DFT results

trigonal CoNi2In3 (space group P-3m1) / PBEsol+DMFT / max. long-lived d moment (PM state) 0.572 μB / largest unscreened (instantaneous) d-shell local moment 1.447 μB / quasiparticle mass enhancement 1.679
Fe5Ge (space group P-3m1) / PBEsol+DMFT / max. long-lived d moment (PM state) 2.265 μB / largest unscreened (instantaneous) d-shell local moment 2.567 μB
tetragonal LaCoSb2 (space group P4/nmm) / PBEsol+DMFT / max. long-lived d moment (PM state) 0.618 μB / largest unscreened (instantaneous) d-shell local moment 1.480 μB / quasiparticle mass enhancement 2.109
tetragonal MgNiGa (space group I4mm) / PBEsol+DMFT / max. long-lived d moment (PM state) 0.036 μB / largest unscreened (instantaneous) d-shell local moment 0.915 μB / quasiparticle mass enhancement 1.139
tetragonal FeRh2Zn (space group P4/mmm) / PBEsol+DMFT / max. long-lived d moment (PM state) 2.898 μB / largest unscreened (instantaneous) d-shell local moment 3.051 μB
hexagonal Sc3CoGa3Ge2 (space group P-62m) / PBEsol+DMFT / max. long-lived d moment (PM state) 0.082 μB / largest unscreened (instantaneous) d-shell local moment 1.391 μB / quasiparticle mass enhancement 1.065
tetragonal TiSi (titanium monosilicide) (space group P4/mmm), lattice parameters set to TiAl values / PBEsol+DMFT / max. long-lived d moment (PM state) 0.137 μB / largest unscreened (instantaneous) d-shell local moment 1.617 μB / quasiparticle mass enhancement 1.171
pyrochlore yttrium ruthenate / PBEsol+DMFT / max. long-lived d moment (PM state) 1.681 μB / largest unscreened (instantaneous) d-shell local moment 2.079 μB
tetragonal Ni5Mn2Sb (space group I4/mmm) / PBEsol+DMFT / max. long-lived d moment (PM state) 3.424 μB / largest unscreened (instantaneous) d-shell local moment 3.610 μB
cubic RhCoZnAl (space group F-43m) / PBEsol+DMFT / max. long-lived d moment (PM state) 0.225 μB / largest unscreened (instantaneous) d-shell local moment 1.369 μB / quasiparticle mass enhancement 1.447
VCu8 (space group I4/mmm) / PBEsol+DMFT (remark: not the ground state) / max. long-lived d moment (PM state) 2.639 μB / largest unscreened (instantaneous) d-shell local moment 3.019 μB
tetragonal FePd3 (space group I4/mmm) / PBEsol+DMFT / max. long-lived d moment (PM state) 2.969 μB / largest unscreened (instantaneous) d-shell local moment 3.079 μB
CuNiO2 (space group Pmmm) / PBEsol+DMFT / max. long-lived d moment (PM state) 1.813 μB / largest unscreened (instantaneous) d-shell local moment 1.867 μB
orthorhombic PbCuO2 (space group Cmmm) / PBEsol+DMFT / max. long-lived d moment (PM state) 0.766 μB / largest unscreened (instantaneous) d-shell local moment 0.914 μB
tetragonal La2Pd4P3 (space group I-4m2) / PBEsol+DMFT / max. long-lived d moment (PM state) 0.023 μB / largest unscreened (instantaneous) d-shell local moment 0.771 μB / quasiparticle mass enhancement 1.012
trigonal PbMn2F6 (space group P-31m) / PBEsol+DMFT / max. long-lived d moment (PM state) 4.913 μB / largest unscreened (instantaneous) d-shell local moment 4.921 μB
RuAl2 (space group I4/mmm) / PBEsol+DMFT / max. long-lived d moment (PM state) 0.046 μB / largest unscreened (instantaneous) d-shell local moment 1.383 μB / quasiparticle mass enhancement 1.090
tetragonal Pb2MoO4 (space group I4/mmm) / PBEsol+DMFT / max. long-lived d moment (PM state) 0.756 μB / largest unscreened (instantaneous) d-shell local moment 1.817 μB / quasiparticle mass enhancement 1.863
TaNbPt (space group P4/nmm) / PBEsol+DMFT / max. long-lived d moment (PM state) 0.090 μB / largest unscreened (instantaneous) d-shell local moment 1.724 μB / quasiparticle mass enhancement 1.046
V2ZrS4Te2 (space group P-3m1), on the lattice of Hf2ZrS4Te2 / PBEsol+DMFT / max. long-lived d moment (PM state) 1.405 μB / largest unscreened (instantaneous) d-shell local moment 2.186 μB / quasiparticle mass enhancement 2.639
Co3Zn4 (space group R-3m), on the lattice of Ir3Zn4 / PBEsol+DMFT (remark: doubtful: a control may not isolate what it is meant to, or may not be quite as described) / max. long-lived d moment (PM state) 0.728 μB / largest unscreened (instantaneous) d-shell local moment 1.507 μB / quasiparticle mass enhancement 2.221
hexagonal Mn3N (space group P-6m2) / PBEsol+DMFT / max. long-lived d moment (PM state) 0.329 μB / largest unscreened (instantaneous) d-shell local moment 2.116 μB / quasiparticle mass enhancement 1.466
tetragonal YMnFeGe2 (space group I-4m2), (001) in-plane biaxial strain of +1.5%, no out-of-plane cell relaxation / PBEsol+DMFT / max. long-lived d moment (PM state) 2.452 μB / largest unscreened (instantaneous) d-shell local moment 2.898 μB
MgCuZn2Se4 (space group I-42m), -2% uniaxial strain along [100] / PBEsol+DMFT / max. long-lived d moment (PM state) 0.048 μB / largest unscreened (instantaneous) d-shell local moment 0.412 μB / quasiparticle mass enhancement 1.018
monoclinic FeIr4 (space group C2/m), (001) in-plane biaxial strain of -3%, no out-of-plane cell relaxation / PBEsol+DMFT / max. long-lived d moment (PM state) 0.810 μB / largest unscreened (instantaneous) d-shell local moment 1.989 μB / quasiparticle mass enhancement 1.429
SmFeGa (space group P4/nmm), on the lattice of SmFeSi / PBEsol+DMFT / max. long-lived d moment (PM state) 1.234 μB / largest unscreened (instantaneous) d-shell local moment 2.091 μB / quasiparticle mass enhancement 2.249
cubic Pd3Sn (space group Fm-3m) / PBEsol+DMFT / max. long-lived d moment (PM state) 0.017 μB / largest unscreened (instantaneous) d-shell local moment 0.673 μB / quasiparticle mass enhancement 1.029
B20 MnSi (space group P213) / PBEsol+DMFT / max. long-lived d moment (PM state) 0.665 μB / largest unscreened (instantaneous) d-shell local moment 1.958 μB / quasiparticle mass enhancement 1.829
monoclinic Ti5CrN6 (space group C2/m) / PBEsol+DMFT (remark: not the ground state) / max. long-lived d moment (PM state) 1.122 μB / largest unscreened (instantaneous) d-shell local moment 2.042 μB / quasiparticle mass enhancement 1.626
tetragonal Fe5Ga2Ge (space group I4/mmm) / PBEsol+DMFT / max. long-lived d moment (PM state) 2.216 μB / largest unscreened (instantaneous) d-shell local moment 2.529 μB
triclinic C10H8Br2F2Sb2Ni (space group P-1), lattice parameters set to C10H8Br2F2Sb2Pt values / PBEsol+DMFT / max. long-lived d moment (PM state) 1.057 μB / largest unscreened (instantaneous) d-shell local moment 1.318 μB
orthorhombic TiCoSi (space group Pnma), uniaxially strained by -2% along [100] / PBEsol+DMFT / max. long-lived d moment (PM state) 0.170 μB / largest unscreened (instantaneous) d-shell local moment 1.615 μB / quasiparticle mass enhancement 1.256